Within r²SCAN+rVV10, Pt2Ni3Al5 (P4/mmm) is found to have a density of states within about 0.2 eV of the Fermi level of 0.376 states/eV per atom.

Within DFT (LDA), the (101) face of tetragonal FeIn₂Se₄ (iron indium selenide) (I-42m, No. 121) (10.3 Å thick layer) is found to have a work function of 4.95 eV.

monoclinic La₂CoAg(010) (P2₁/m, No. 11) (8.9 Å thick layer) was studied in DFT (r2SCAN), where its density of states within about 0.2 eV of the Fermi level equals 0.792 states/eV per atom.

Within DFT (PBEsol), Br substituting for Cl in a sheet of LiO2Cl (1 in 8) (remark: doubtful) is found to have an ionization potential of 5.19 eV.